Relaxed structures from a DFT study of a Si dangling bond (backed by three Si) near the interface of SiO2 on Si(001) (model 3)

They can include metastable forms and reference structures, such as a clean host or a free molecule. Learned potentials proposed many of the starting structures, and made any amorphous part.

A reaction's end (H7O70Si133, net moment 1 μB), relaxed in r2SCAN:
210
Lattice="10.8886 0 0 0 10.8886 0 0.5359 0.1607 30.0152" pbc="T T T"
O 2.823 8.203 0.127
O 8.324 2.7 0.238
Si 7.948 7.297 0.425
Si 4.435 4.107 0.596
Si 1.678 7.103 0.585
Si 3.942 9.31 0.622
Si 1.347 1.342 0.728
Si 7.259 1.562 0.78
Si 9.416 3.791 0.83
Si 9.261 9.211 0.791
Si 2.832 5.404 1.822
Si 2.853 0.042 1.984
Si 8.277 5.519 1.978
Si 0.15 8.224 1.984
Si 5.496 8.215 2.029
Si 5.678 2.773 2.05
Si 8.31 10.876 2.127
Si 0.038 2.626 2.17
Si 4.246 1.388 3.339
Si 1.497 4.089 3.308
Si 4.175 6.758 3.299
Si 6.953 4.176 3.415
Si 9.713 6.802 3.35
Si 6.862 9.543 3.399
Si 1.484 9.58 3.372
Si 9.631 1.298 3.542
Si 2.86 2.742 4.694
Si 0.162 5.439 4.72
Si 5.535 5.477 4.745
Si 2.836 8.157 4.682
Si 8.291 8.161 4.693
Si 5.549 0.032 4.763
Si 8.284 2.761 4.776
Si 0.146 10.858 4.824
Si 1.508 1.382 6.097
Si 6.914 1.397 6.119
Si 4.198 4.095 6.094
Si 9.685 4.093 6.103
Si 1.495 6.815 6.087
Si 6.93 6.827 6.087
Si 4.186 9.521 6.074
Si 9.629 9.501 6.115
Si 8.297 5.449 7.437
Si 5.565 8.189 7.449
Si 2.842 10.889 7.447
Si 0.14 2.724 7.468
Si 5.556 2.749 7.466
Si 2.85 5.461 7.46
Si 11.005 8.15 7.454
Si 8.285 10.904 7.459
Si 4.196 1.376 8.797
Si 9.652 1.365 8.834
Si 1.499 4.084 8.82
Si 6.942 4.097 8.817
Si 4.217 6.822 8.828
Si 9.656 6.791 8.811
Si 1.472 9.527 8.806
Si 6.91 9.555 8.819
Si 8.279 8.158 10.134
Si 2.865 2.729 10.181
Si 8.287 2.734 10.197
Si 11.018 5.427 10.167
Si 5.592 5.457 10.181
Si 2.838 8.187 10.181
Si 5.542 10.933 10.165
Si 11.015 10.88 10.184
Si 1.51 1.356 11.529
Si 4.241 4.09 11.545
Si 1.496 6.774 11.522
Si 6.954 6.816 11.544
Si 9.62 9.499 11.501
Si 4.185 9.589 11.532
Si 6.874 1.401 11.552
Si 9.67 4.089 11.556
Si 10.954 8.088 12.835
Si 5.573 8.223 12.825
Si 8.209 10.846 12.817
Si 11.051 2.709 12.873
Si 2.901 5.453 12.898
Si 8.316 5.454 12.93
Si 5.56 2.775 12.993
Si 2.845 10.926 12.957
Si 9.589 1.313 14.082
Si 1.423 9.434 14.134
Si 1.558 4.057 14.237
Si 4.273 6.892 14.212
Si 9.66 6.792 14.339
Si 6.883 9.527 14.263
Si 4.199 1.412 14.388
Si 6.965 4.159 14.354
Si 10.879 10.751 15.394
Si 8.372 2.676 15.548
Si 2.807 8.175 15.526
Si 11.096 5.39 15.602
Si 8.263 8.199 15.649
Si 5.759 5.759 15.657
Si 5.577 10.904 15.685
Si 3.045 2.976 15.764
O 1.068 0.888 16.089
Si 10.109 3.643 16.798
Si 7.259 1.15 16.941
Si 4.213 4.632 16.875
Si 1.786 6.564 16.899
Si 3.994 9.632 16.892
Si 9.402 9.76 16.921
Si 0.824 2.002 17.241
O 2.338 2.603 17.258
Si 6.91 7.131 17.253
O 3.008 5.611 17.436
O 8.343 10.908 17.451
H 3.088 10.562 17.624
O 6.739 1.989 18.242
O 5.003 4.005 18.153
H 9.714 4.015 18.169
O 1.07 7.213 18.21
O 9.984 8.996 18.254
Si 5.372 8.531 18.377
O 11.2 1.191 18.545
Si 6.299 3.404 18.895
O 7.546 4.451 18.906
O 9.553 6.429 18.942
Si 10.609 7.669 18.96
Si 7.976 6.018 19.123
O 5.986 9.808 19.235
O 4.763 7.504 19.517
Si 10.92 1.199 20.133
O 5.835 3.13 20.402
O 9.329 1.134 20.488
O 11.03 8.092 20.464
O 0.669 2.562 20.688
O 7.71 6.32 20.713
Si 5.653 10.38 20.721
O 0.705 10.737 20.74
O 4.681 0.778 20.764
O 3.255 2.921 21.056
Si 4.552 7.649 21.122
Si 4.729 2.322 21.253
O 1.587 4.935 21.376
Si 10.942 9.407 21.404
O 7.044 10.845 21.373
O 3.026 7.242 21.464
O 4.909 9.181 21.53
Si 8.599 0.223 21.625
Si 1.774 3.319 21.58
O 9.366 9.688 21.676
O 5.503 6.658 21.966
Si 7.004 6.104 22.162
Si 2.326 6.043 22.294
O 6.995 4.548 22.637
O 5.249 2.488 22.781
O 0.814 9.138 22.795
O 8.739 0.966 23.043
O 1.489 2.836 23.093
O 3.473 5.211 23.082
O 7.698 6.976 23.341
O 1.341 6.652 23.413
Si 6.225 3.49 23.607
H 1.923 3.271 23.834
Si 0.676 8.02 23.951
O 10.023 7.715 24.233
Si 8.128 1.219 24.507
O 7.244 2.575 24.468
Si 3.933 5.133 24.619
O 5.338 4.349 24.655
Si 8.581 7.2 24.677
O 7.227 10.821 24.962
O 4.081 6.613 25.236
O 2.749 4.28 25.333
O 1.365 8.547 25.294
O 9.394 1.431 25.488
O 8.697 5.787 25.473
O 7.977 8.35 25.663
O 5.463 8.845 25.708
H 2.851 10.541 25.782
Si 6.914 9.549 25.92
O 0.818 2.718 26.165
Si 4.576 7.65 26.38
Si 2.172 9.401 26.404
Si 10.21 2.245 26.615
Si 2.112 3.566 26.634
O 9.359 3.588 26.943
Si 9.026 5.177 26.94
O 3.282 8.375 27.037
O 3.246 2.603 27.26
O 5.455 4.125 27.407
O 5.436 6.785 27.449
O 10.34 5.969 27.502
O 1.132 9.961 27.514
O 6.975 10.102 27.46
O 5.472 1.415 27.702
O 1.749 4.699 27.716
O 10.407 1.214 27.851
O 7.718 5.415 27.859
Si 4.686 2.807 27.967
Si 6.119 5.46 28.096
Si 6.192 0.199 28.501
Si 0.622 5.517 28.539
Si 11.115 10.815 28.544
H 7.464 8.333 28.652
O 10.006 9.844 29.22
O 1.399 6.735 29.268
O 5.105 10.199 29.306
O 7.218 7.783 29.409
O 7.25 0.882 29.504
O 4.5 3.089 29.554
O 10.842 4.504 29.598
H 9.563 6.911 29.558
O 5.809 5.351 29.692
O 1.124 0.413 29.788
H 2.434 2.525 29.848

A reaction's end (H7O70Si133, net moment 1 μB), relaxed in r2SCAN:
210
Lattice="10.8886 0 0 0 10.8886 0 0.5359 0.1607 30.0152" pbc="T T T"
O 2.815 8.188 0.117
O 8.33 2.691 0.201
Si 4.407 4.117 0.641
Si 1.671 7.092 0.599
Si 3.911 9.319 0.63
Si 1.273 1.265 0.712
Si 7.256 1.569 0.765
Si 9.45 3.744 0.814
Si 9.216 9.147 0.851
Si 7.543 7.492 0.992
Si 2.832 5.419 1.846
Si 8.352 5.506 1.928
Si 2.83 0.042 1.96
Si 5.689 2.779 2.045
Si 0.136 8.196 1.994
Si 5.557 8.241 1.958
Si 8.303 10.882 2.121
Si 0.057 2.612 2.167
Si 4.233 1.398 3.315
Si 1.503 4.085 3.31
Si 4.227 6.77 3.266
Si 7.004 4.176 3.381
Si 9.71 6.793 3.363
Si 1.484 9.572 3.358
Si 6.849 9.58 3.416
Si 9.645 1.286 3.534
Si 2.873 8.16 4.639
Si 2.866 2.743 4.677
Si 0.178 5.432 4.717
Si 5.576 5.478 4.71
Si 8.286 8.169 4.666
Si 5.533 0.064 4.757
Si 8.305 2.758 4.752
Si 0.157 10.85 4.814
Si 1.516 1.384 6.083
Si 6.924 1.41 6.1
Si 4.22 4.102 6.061
Si 9.696 4.089 6.093
Si 1.528 6.819 6.054
Si 6.944 6.834 6.072
Si 4.189 9.531 6.06
Si 9.634 9.495 6.098
Si 5.572 2.76 7.446
Si 2.872 5.465 7.433
Si 8.31 5.454 7.417
Si 0.14 8.15 7.423
Si 5.572 8.195 7.426
Si 2.85 10.894 7.433
Si 8.294 10.909 7.434
Si 0.15 2.725 7.454
Si 4.211 1.383 8.776
Si 9.661 1.368 8.816
Si 1.518 4.09 8.796
Si 6.955 4.106 8.8
Si 4.229 6.829 8.809
Si 9.678 6.794 8.785
Si 1.48 9.531 8.788
Si 6.922 9.56 8.796
Si 11.036 5.431 10.146
Si 8.297 8.163 10.108
Si 5.556 10.939 10.145
Si 2.881 2.736 10.16
Si 8.298 2.74 10.18
Si 5.605 5.465 10.164
Si 2.849 8.192 10.163
Si 11.024 10.883 10.166
Si 1.524 1.362 11.508
Si 6.886 1.406 11.536
Si 4.254 4.097 11.528
Si 9.685 4.095 11.537
Si 1.509 6.78 11.507
Si 6.971 6.824 11.523
Si 9.631 9.503 11.484
Si 4.198 9.595 11.513
Si 10.966 8.094 12.822
Si 5.587 8.231 12.808
Si 8.222 10.851 12.802
Si 11.066 2.715 12.855
Si 2.915 5.459 12.883
Si 8.33 5.462 12.912
Si 2.858 10.932 12.939
Si 5.572 2.781 12.978
Si 9.605 1.319 14.064
Si 1.437 9.442 14.12
Si 1.571 4.063 14.222
Si 4.288 6.899 14.198
Si 6.978 4.167 14.337
Si 9.671 6.799 14.325
Si 6.894 9.533 14.251
Si 4.21 1.418 14.376
Si 10.891 10.757 15.381
Si 8.385 2.683 15.529
Si 2.82 8.182 15.514
Si 11.11 5.397 15.586
Si 5.772 5.766 15.646
Si 8.271 8.203 15.639
Si 5.588 10.91 15.675
Si 3.055 2.981 15.755
O 1.075 0.889 16.091
Si 10.118 3.652 16.781
Si 7.274 1.158 16.924
Si 4.225 4.638 16.863
Si 1.798 6.569 16.886
Si 4.007 9.637 16.887
Si 9.412 9.766 16.906
Si 0.83 2.012 17.233
O 2.345 2.611 17.248
Si 6.918 7.139 17.251
O 3.022 5.618 17.426
O 8.356 10.916 17.44
H 3.099 10.567 17.616
O 5.019 4.016 18.145
H 9.72 4.029 18.15
O 6.758 2.002 18.228
O 1.081 7.215 18.2
O 9.999 9.005 18.241
Si 5.38 8.538 18.381
O 11.203 1.211 18.545
Si 6.317 3.413 18.882
O 7.562 4.463 18.91
O 9.565 6.444 18.953
Si 10.625 7.682 18.95
Si 7.987 6.031 19.125
O 5.994 9.818 19.239
O 4.775 7.518 19.534
Si 10.921 1.23 20.13
O 5.852 3.132 20.39
O 9.33 1.17 20.496
O 11.055 8.116 20.451
O 4.668 0.793 20.749
O 0.668 2.598 20.678
O 7.717 6.329 20.719
Si 5.653 10.403 20.716
O 0.7 10.769 20.749
O 3.261 2.962 21.014
Si 4.566 7.67 21.138
Si 4.724 2.341 21.225
O 1.595 4.959 21.413
Si 10.936 9.428 21.389
O 7.036 10.892 21.371
O 3.042 7.262 21.493
O 4.918 9.207 21.54
Si 8.598 0.239 21.614
Si 1.786 3.338 21.568
O 9.351 9.695 21.631
O 5.523 6.692 21.993
Si 7.018 6.114 22.169
Si 2.333 6.072 22.326
O 6.99 4.555 22.634
O 5.22 2.511 22.763
O 0.778 9.165 22.798
O 8.76 0.939 23.056
O 1.528 2.812 23.072
O 3.48 5.255 23.129
O 1.339 6.691 23.435
O 7.735 6.959 23.359
Si 6.214 3.491 23.589
H 1.991 3.213 23.814
Si 0.672 8.061 23.967
O 10.03 7.752 24.306
O 7.225 2.556 24.437
Si 8.093 1.193 24.493
O 5.349 4.342 24.663
Si 3.925 5.088 24.661
Si 8.588 7.205 24.71
O 7.166 10.796 24.909
O 2.754 4.16 25.303
O 1.392 8.608 25.29
O 4.051 6.525 25.382
O 9.309 1.395 25.537
O 8.723 5.802 25.524
O 7.937 8.349 25.683
O 5.419 8.815 25.716
Si 6.863 9.549 25.9
H 2.822 10.595 25.937
O 0.759 2.642 26.155
Si 4.542 7.643 26.438
Si 2.141 9.412 26.473
Si 10.158 2.196 26.647
Si 2.025 3.539 26.606
O 9.374 3.582 26.975
Si 8.973 5.155 26.99
O 3.253 8.374 27.087
O 3.1 2.589 27.347
O 5.237 4.152 27.404
O 6.919 10.151 27.422
O 1.613 4.777 27.549
O 5.46 6.855 27.552
O 1.062 9.894 27.585
O 5.372 1.442 27.745
O 10.167 6.012 27.708
O 7.59 5.285 27.81
O 10.343 1.146 27.876
Si 4.546 2.807 28.024
Si 6.016 5.405 28.09
Si 6.146 0.225 28.497
Si 0.579 5.508 28.555
Si 10.998 10.728 28.594
H 6.893 7.953 28.728
H 8.395 8.477 28.714
O 7.788 7.798 29.085
O 9.873 9.701 29.21
O 1.383 6.704 29.285
O 5.109 10.152 29.287
O 7.221 0.901 29.481
O 4.405 3.119 29.604
O 10.932 4.405 29.593
H 2.324 2.331 29.697
O 5.775 5.354 29.694
O 0.916 0.3 29.91

A reaction's end (H7O70Si133, net moment 1 μB), relaxed in r2SCAN:
210
Lattice="10.8886 0 0 0 10.8886 0 0.5359 0.1607 30.0152" pbc="T T T"
O 2.787 8.217 0.113
O 8.323 2.704 0.22
Si 4.427 4.095 0.61
Si 1.669 7.098 0.585
Si 3.902 9.335 0.61
Si 1.3 1.325 0.728
Si 7.254 1.563 0.751
Si 9.44 3.768 0.815
Si 7.628 7.472 0.769
Si 9.281 9.168 0.765
H 5.531 6.999 0.899
Si 2.835 5.411 1.828
Si 8.342 5.534 1.932
Si 5.481 8.148 1.918
Si 2.837 0.061 1.966
Si 5.692 2.772 2.048
Si 0.155 8.216 1.996
Si 8.316 10.859 2.084
Si 10.917 2.619 2.182
Si 4.245 1.393 3.324
Si 1.496 4.088 3.304
Si 4.153 6.772 3.321
Si 6.985 4.194 3.378
Si 9.727 6.798 3.361
Si 6.865 9.531 3.369
Si 1.486 9.593 3.368
Si 9.613 1.283 3.531
Si 5.546 0.026 4.739
Si 2.863 2.743 4.683
Si 0.169 5.436 4.723
Si 5.55 5.48 4.719
Si 2.834 8.172 4.69
Si 8.29 8.157 4.68
Si 8.279 2.763 4.758
Si 0.139 10.86 4.815
Si 1.505 1.387 6.086
Si 6.908 1.397 6.098
Si 4.209 4.1 6.073
Si 9.682 4.088 6.094
Si 1.497 6.82 6.084
Si 6.927 6.83 6.077
Si 4.189 9.531 6.072
Si 9.625 9.502 6.104
Si 2.86 5.464 7.446
Si 8.297 5.451 7.425
Si 5.565 8.193 7.439
Si 11.002 8.152 7.445
Si 2.841 10.898 7.438
Si 8.283 10.909 7.443
Si 0.141 2.727 7.46
Si 5.558 2.75 7.452
Si 4.195 1.383 8.787
Si 9.651 1.369 8.822
Si 1.504 4.09 8.806
Si 6.942 4.099 8.805
Si 4.219 6.827 8.82
Si 9.655 6.792 8.801
Si 1.471 9.533 8.795
Si 6.912 9.56 8.807
Si 8.28 8.163 10.123
Si 2.867 2.737 10.171
Si 8.288 2.739 10.186
Si 11.021 5.431 10.155
Si 5.594 5.461 10.17
Si 2.838 8.193 10.17
Si 5.542 10.939 10.153
Si 11.014 10.885 10.173
Si 1.511 1.362 11.517
Si 6.874 1.406 11.541
Si 4.243 4.097 11.536
Si 9.673 4.094 11.544
Si 1.497 6.78 11.513
Si 6.956 6.822 11.533
Si 9.621 9.504 11.49
Si 4.186 9.594 11.521
Si 10.956 8.094 12.826
Si 5.574 8.229 12.815
Si 8.209 10.851 12.805
Si 11.054 2.715 12.862
Si 2.904 5.46 12.889
Si 8.319 5.461 12.919
Si 2.846 10.932 12.946
Si 5.561 2.781 12.984
Si 9.591 1.319 14.067
Si 1.426 9.44 14.123
Si 1.561 4.063 14.227
Si 4.277 6.898 14.204
Si 6.967 4.166 14.343
Si 9.661 6.799 14.329
Si 6.884 9.533 14.254
Si 4.2 1.418 14.379
Si 10.882 10.758 15.382
Si 8.375 2.683 15.533
Si 2.81 8.182 15.517
Si 11.099 5.398 15.591
Si 8.264 8.206 15.641
Si 5.763 5.767 15.651
Si 5.579 10.91 15.677
Si 3.048 2.983 15.756
O 1.069 0.899 16.074
Si 10.109 3.652 16.784
Si 7.263 1.158 16.928
Si 4.217 4.638 16.868
Si 1.789 6.57 16.888
Si 3.996 9.638 16.887
Si 9.405 9.769 16.91
Si 0.823 2.012 17.226
O 2.338 2.611 17.248
Si 6.912 7.141 17.25
O 3.012 5.617 17.427
O 8.345 10.916 17.44
H 3.088 10.568 17.615
O 5.009 4.016 18.148
O 6.747 2.003 18.228
H 9.711 4.024 18.154
O 1.074 7.221 18.198
O 9.988 9.005 18.242
Si 5.372 8.538 18.377
O 11.194 1.199 18.527
Si 6.306 3.413 18.887
O 7.551 4.464 18.908
O 9.559 6.441 18.939
Si 10.616 7.681 18.95
Si 7.982 6.03 19.124
O 5.983 9.818 19.233
O 4.766 7.511 19.519
Si 10.92 1.218 20.116
O 5.844 3.127 20.393
O 11.044 8.111 20.45
O 9.331 1.151 20.479
O 0.668 2.587 20.659
O 7.721 6.336 20.714
Si 5.657 10.388 20.721
O 0.711 10.76 20.726
O 4.679 0.782 20.77
O 3.257 2.94 21.021
Si 4.56 7.653 21.127
Si 4.725 2.333 21.24
O 1.588 4.949 21.38
Si 10.954 9.427 21.388
O 7.05 10.858 21.365
O 3.035 7.249 21.474
O 4.923 9.185 21.535
Si 8.605 0.235 21.615
Si 1.778 3.33 21.557
O 9.377 9.702 21.66
O 5.511 6.658 21.966
Si 7.015 6.108 22.162
Si 2.326 6.053 22.303
O 7.012 4.546 22.62
O 5.227 2.516 22.772
O 0.832 9.161 22.777
O 8.749 0.973 23.037
O 1.502 2.818 23.062
O 3.466 5.218 23.094
O 1.337 6.672 23.415
O 7.7 6.969 23.355
Si 6.227 3.5 23.591
H 1.972 3.212 23.804
Si 0.677 8.05 23.937
O 10.018 7.769 24.209
Si 8.102 1.202 24.49
O 7.227 2.564 24.45
O 5.366 4.382 24.642
Si 3.933 5.113 24.628
Si 8.596 7.221 24.679
O 7.196 10.794 24.902
O 2.785 4.186 25.31
O 4.034 6.582 25.279
O 1.357 8.578 25.287
O 9.337 1.407 25.511
O 8.772 5.816 25.48
O 7.976 8.357 25.674
O 5.455 8.812 25.691
H 2.85 10.567 25.776
Si 6.891 9.547 25.902
O 0.792 2.661 26.107
Si 4.551 7.645 26.389
Si 2.169 9.426 26.397
Si 10.192 2.222 26.605
Si 2.048 3.551 26.598
O 9.413 3.605 26.936
Si 8.988 5.17 26.95
O 3.27 8.398 27.035
O 3.104 2.593 27.354
O 5.259 4.136 27.391
O 6.938 10.165 27.409
O 5.394 6.794 27.484
O 1.139 9.984 27.517
O 1.612 4.773 27.554
O 5.382 1.428 27.708
O 7.595 5.271 27.737
O 10.168 6.027 27.696
O 10.386 1.202 27.856
Si 4.571 2.797 28
Si 6.032 5.419 28.057
Si 6.153 0.218 28.475
Si 0.574 5.516 28.543
Si 11.084 10.795 28.545
H 8.219 8.114 28.606
O 7.66 7.609 29.209
O 9.989 9.764 29.174
O 1.371 6.715 29.281
O 5.092 10.192 29.288
O 7.217 0.914 29.468
O 4.448 3.073 29.594
O 10.922 4.427 29.599
O 5.804 5.303 29.664
O 1.028 0.376 29.841
H 2.361 2.477 29.802

A reaction's end (H7O70Si133, net moment 1 μB), relaxed in HSE06:
210
Lattice="10.8886 0 0 0 10.8886 0 0.5359 0.1607 30.0152" pbc="T T T"
O 2.822 8.182 0.147
O 8.326 2.695 0.235
Si 1.679 7.087 0.624
Si 1.275 1.256 0.729
Si 4.415 4.123 0.653
Si 3.913 9.316 0.657
Si 7.255 1.569 0.788
Si 9.448 3.743 0.842
Si 9.231 9.157 0.878
Si 7.556 7.502 1.039
Si 2.845 5.421 1.868
Si 2.823 0.032 1.984
Si 8.355 5.504 1.96
Si 0.142 8.191 2.016
Si 5.559 8.245 1.987
Si 5.686 2.777 2.061
Si 8.306 10.884 2.142
Si 0.063 2.607 2.182
Si 4.229 1.395 3.329
Si 1.509 4.082 3.321
Si 4.232 6.771 3.289
Si 7 4.175 3.398
Si 9.715 6.792 3.384
Si 1.484 9.566 3.381
Si 6.853 9.583 3.435
Si 9.648 1.287 3.55
Si 2.866 2.741 4.688
Si 0.185 5.428 4.726
Si 5.578 5.477 4.726
Si 2.875 8.158 4.656
Si 8.287 8.168 4.673
Si 5.533 0.067 4.767
Si 8.305 2.759 4.762
Si 0.156 10.848 4.828
Si 1.516 1.383 6.091
Si 6.924 1.411 6.106
Si 4.22 4.1 6.068
Si 9.698 4.089 6.097
Si 1.53 6.816 6.062
Si 6.946 6.835 6.079
Si 4.191 9.532 6.067
Si 9.632 9.493 6.105
Si 5.572 2.76 7.448
Si 2.872 5.463 7.437
Si 8.313 5.453 7.418
Si 0.14 8.148 7.423
Si 5.573 8.195 7.428
Si 2.85 10.893 7.436
Si 8.293 10.909 7.435
Si 0.149 2.724 7.456
Si 4.211 1.382 8.773
Si 9.659 1.368 8.813
Si 1.516 4.089 8.794
Si 6.955 4.106 8.797
Si 4.229 6.829 8.807
Si 9.678 6.793 8.782
Si 1.479 9.529 8.784
Si 6.922 9.56 8.795
Si 11.035 5.433 10.14
Si 8.296 8.162 10.1
Si 5.555 10.939 10.14
Si 2.88 2.735 10.152
Si 8.296 2.739 10.173
Si 5.605 5.465 10.155
Si 2.846 8.192 10.156
Si 11.022 10.882 10.157
Si 1.522 1.36 11.493
Si 6.884 1.405 11.529
Si 4.253 4.096 11.514
Si 9.681 4.096 11.523
Si 1.506 6.781 11.5
Si 6.968 6.825 11.511
Si 9.63 9.502 11.473
Si 4.194 9.596 11.501
Si 11.063 2.715 12.832
Si 10.963 8.098 12.81
Si 5.582 8.23 12.789
Si 8.221 10.847 12.788
Si 2.916 5.458 12.867
Si 8.325 5.462 12.893
Si 2.854 10.932 12.924
Si 5.566 2.781 12.964
Si 9.607 1.32 14.04
Si 1.436 9.446 14.106
Si 1.566 4.061 14.195
Si 4.286 6.899 14.179
Si 6.887 9.53 14.23
Si 6.971 4.17 14.315
Si 9.661 6.8 14.304
Si 4.204 1.416 14.357
Si 10.881 10.757 15.362
Si 8.381 2.683 15.492
Si 11.107 5.397 15.549
Si 2.82 8.181 15.494
Si 5.766 5.766 15.626
Si 8.249 8.191 15.62
Si 3.04 2.978 15.729
Si 5.584 10.908 15.65
O 1.05 0.87 16.111
Si 10.11 3.658 16.738
Si 4.215 4.634 16.833
Si 7.27 1.161 16.89
Si 1.791 6.565 16.854
Si 4.01 9.633 16.866
Si 9.392 9.758 16.868
Si 0.815 2.022 17.221
O 2.33 2.614 17.217
Si 6.906 7.132 17.243
O 3.013 5.615 17.391
O 8.347 10.916 17.399
H 3.102 10.565 17.589
O 5.018 4.018 18.109
H 9.697 4.054 18.096
O 6.756 2.013 18.185
O 1.062 7.205 18.162
O 9.989 8.996 18.194
Si 5.372 8.536 18.372
O 11.189 1.269 18.557
Si 6.308 3.413 18.853
O 7.551 4.462 18.898
O 9.554 6.451 18.942
Si 10.616 7.684 18.917
Si 7.982 6.026 19.118
O 5.982 9.816 19.228
O 4.769 7.523 19.529
Si 10.913 1.253 20.14
O 5.831 3.123 20.354
O 11.058 8.137 20.406
O 9.326 1.187 20.513
O 4.665 0.788 20.738
O 0.658 2.608 20.713
O 7.724 6.313 20.714
Si 5.649 10.4 20.704
O 0.693 10.782 20.73
O 3.253 2.953 21.02
Si 4.572 7.673 21.133
Si 4.719 2.335 21.208
O 1.603 4.957 21.444
Si 10.932 9.436 21.356
O 7.035 10.886 21.351
O 3.056 7.253 21.495
O 4.916 9.209 21.532
Si 8.593 0.233 21.607
Si 1.788 3.338 21.591
O 9.348 9.694 21.595
O 5.543 6.709 21.985
Si 7.029 6.114 22.166
Si 2.342 6.079 22.342
O 6.977 4.559 22.636
O 5.229 2.506 22.738
O 0.766 9.167 22.767
O 8.748 0.899 23.063
O 1.546 2.807 23.093
O 3.484 5.27 23.153
O 1.348 6.715 23.438
O 7.758 6.946 23.358
Si 6.209 3.482 23.578
H 1.993 3.22 23.835
Si 0.674 8.085 23.954
O 10.038 7.77 24.31
O 7.226 2.548 24.414
Si 8.092 1.188 24.496
O 5.335 4.305 24.663
Si 3.929 5.08 24.678
Si 8.6 7.214 24.711
O 7.163 10.805 24.943
O 2.746 4.171 25.323
O 1.398 8.659 25.262
O 4.084 6.509 25.401
O 9.314 1.412 25.525
O 8.748 5.82 25.536
O 7.936 8.357 25.673
O 5.423 8.812 25.746
Si 6.864 9.551 25.921
H 2.84 10.608 25.974
O 0.764 2.642 26.179
Si 4.547 7.635 26.457
Si 2.143 9.42 26.474
Si 10.158 2.196 26.648
Si 2.028 3.539 26.626
O 9.377 3.584 26.976
Si 8.985 5.159 26.996
O 3.239 8.358 27.074
O 3.112 2.596 27.357
O 5.259 4.144 27.421
O 6.913 10.148 27.445
O 1.615 4.763 27.581
O 5.456 6.851 27.579
O 1.057 9.886 27.585
O 10.178 6.002 27.726
O 5.37 1.439 27.78
O 7.598 5.298 27.804
O 10.331 1.129 27.864
Si 4.554 2.81 28.042
Si 6.027 5.402 28.102
Si 6.148 0.222 28.524
Si 0.583 5.5 28.581
Si 10.998 10.724 28.595
H 6.923 7.925 28.776
H 8.419 8.46 28.77
O 7.811 7.788 29.144
O 9.886 9.698 29.235
O 1.391 6.688 29.317
O 5.117 10.154 29.323
O 7.221 0.901 29.506
O 4.399 3.137 29.615
O 10.924 4.41 29.623
H 2.36 2.322 29.734
O 5.795 5.345 29.706
O 0.92 0.315 29.899
